Within r²SCAN, the (11-20) surface of NaLaOSe (R3m) (8.0 Å film) (remark: doubtful: it includes the strain energy of another functional's geometry) is found to have a surface energy of 0.46 J m-2. Within CHGNet 0.3.0 (machine-learned potential), the (10-10) surface of iron monoantimonide (P63/mmc, #194) (10.3 Å thick film) is found to have a surface energy of 0.55 J m-2. Within PBE, the (100) surface of tantalum monoarsenide (I41md, #109) (6.8 Å thick film) (remark: doubtful: it includes the strain energy of another functional's geometry) is found to have a surface energy of 2.16 J m-2. The (110) surface of VTaC2 (P4/mmm) (4.3 Å film) was studied in PET-OMAD-S (machine-learned potential), where its surface energy equals 1.62 J m-2. Within r²SCAN, the (0001) surface of tantalum digermanide (P6222, #180) (13.6 Å thick film) (remark: doubtful: it includes the strain energy of another functional's geometry) is found to have a surface energy of 1.87 J m-2. The (010) surface of NiPdGe2 (Pmc21, #26) (17.8 Å thick film) was studied in PET-OMat-S (machine-learned potential), where its surface energy equals 1.25 J m-2. Within PBE+D3, the (11-20) surface of ordered Cd0.5Hg0.5S0.5Se0.5 (R3m, #160) (6.5 Å thick film) is found to have a surface energy of 0.44 J m-2. Within PW91, the (100) surface of TaTiSi2 (Immm, #71) (5.4 Å thick film) (remark: doubtful: it includes the strain energy of another functional's geometry) is found to have a surface energy of 1.96 J m-2. The (100) surface of lithium cobalt(II) phosphate (I-4, #82) (7.1 Å thick film) was studied in PBEsol (remark: doubtful), where its surface energy equals 0.68 J m-2. The (11-20) surface of Pb2SeTe (R-3m) (8.8 Å film) was studied in LDA, where its surface energy equals 0.42 J m-2. Within PBE, the (11-20) surface of CuBi (P63/mmc, #194) (11.1 Å thick film) is found to have a surface energy of 0.58 J m-2. Within PBEsol, the (100) surface of α-cristobalite SiO2 (P41212) (7.6 Å film) is found to have a surface energy of 0.50 J m-2. In experiments on SiO2 (amorphous), the mean surface energy is 0.259 J/m² (296 K, surface enthalpy, dried precipitated silica gel, heat of solution calorimetry). Within PBE, the (11-20) surface of AgAu (P-6m2, #187) (7.3 Å thick film) is found to have a surface energy of 0.89 J m-2. Within PET-OMat-S (machine-learned potential), the (10-10) surface of tungsten mononitride (P63/mmc, #194) (4.9 Å thick film) is found to have a surface energy of 0.80 J m-2. The (001) surface of magnesium metasilicate (Pnma, #62) (7.2 Å thick film) was studied in CHGNet 0.3.0 (machine-learned potential), where its surface energy equals 0.98 J m-2. Within PBE+D3, the (11-20) surface of aluminium nitride (7.8 Å thick film) (remark: doubtful: it includes the strain energy of another functional's geometry) is found to have a surface energy of 2.74 J m-2. The (100) surface of SnCdTl2Te4 (I-42m, #121) (8.7 Å thick film) was studied in PBE, where its surface energy equals 0.11 J m-2. Within PBE, the (10-10) surface of delta′-niobium(III) nitride (P63/mmc, #194) (12.9 Å thick film) is found to have a surface energy of 2.24 J m-2. Within WC, the (110) surface of NaCl-type lutetium(III) nitride (10.1 Å thick film) (remark: doubtful: it includes the strain energy of another functional's geometry) is found to have a surface energy of 2.60 J m-2. The (111) surface of elemental ruthenium (Fm-3m, #225) (13.0 Å thick film) was studied in LDA, where its surface energy equals 2.92 J m-2. Within MEAM (force field), the (11-20) surface of FePd (P-6m2) (5.4 Å film) is found to have a surface energy of 2.03 J m-2. The (010) surface of ordered W0.5Mo0.5Ge0.5Si1.5 (Amm2, #38) (6.9 Å thick film) was studied in PET-OMat-S (machine-learned potential), where its surface energy equals 1.87 J m-2. The (010) surface of Cd3Zn2S5 (Cm) (4.0 Å film) was studied in PET-OMAD-S (machine-learned potential), where its surface energy equals 0.36 J m-2. Within MACE-MPA-0 (machine-learned potential), the (001) surface of OsO2 (P42/mnm) (11.2 Å film) is found to have a surface energy of 1.97 J m-2. The (001) surface of stannic sulfide (Fd-3m, #227) (10.4 Å thick film) was studied in LAK (remark: doubtful: it includes the strain energy of another functional's geometry), where its surface energy equals 0.38 J m-2. The (001) surface of Ag2CO3 (P21/m) (4.9 Å film) was studied in r²SCAN, where its surface energy equals 0.50 J m-2. Within r²SCAN, the (001) surface of B1 magnesium monosulfide (7.8 Å thick film) (remark: doubtful: it includes the strain energy of another functional's geometry) is found to have a surface energy of 0.52 J m-2. Within PBE, the (0001) surface of trigonal tellurium (P3121, #152) (7.9 Å thick film) is found to have a surface energy of 0.52 J m-2. Within MACE-MPA-0 (machine-learned potential), the (11-20) surface of B2NP (R3m, #160) (7.3 Å thick film) is found to have a surface energy of 0.68 J m-2. Within PBE, the (001) surface of Al2CuMg (Cmcm, #63) (14.1 Å thick film) (remark: doubtful: it includes the strain energy of another functional's geometry) is found to have a surface energy of 1.34 J m-2. Within PBE, the (11-20) surface of GeSiCSn (R3m, #160) (7.5 Å thick film) is found to have a surface energy of 1.04 J m-2. The (100) surface of PdRuGdSi2 (I-4m2, #119) (6.1 Å thick film) was studied in SevenNet-l3i5 (machine-learned potential), where its surface energy equals 1.45 J m-2.